r²SCAN predicts that ruthenium segregated at the Cu(001)∥TiN(001) coincidence interface (substituting for Cu 0.9 Å from the interface plane, one solute atom per 0.83 nm², matched at 13:9 surface cells, rotated by 33.7°, TiN strained by 1.5% and 1.5%) (remark: not checked against measurements; an idealized interface, with no sites tried inside the TiN) has a segregation energy from a substitutional site in bulk Cu (negative if bound) of -0.98 eV.
rev-vdW-DF2 predicts that Al(C2H5)3 adsorbed on Al-terminated Al3Ta(110) (remark: some starts fell apart, so it may be short-lived) has a zero-point energy change on adsorption of 0.02 eV, a net Bader charge on the adsorbate of -1.04 e, a work function change on adsorption (one adsorbate per 1.4 nm²) of -0.35 eV and a highest harmonic wavenumber of the adsorbate of 2992 cm-1.